DFT results

Ca2Ge4Se3S3 (P2/m) by DFT-LDA → lowest ω_opt(Γ) (< 0 if imaginary) -71.87 cm⁻¹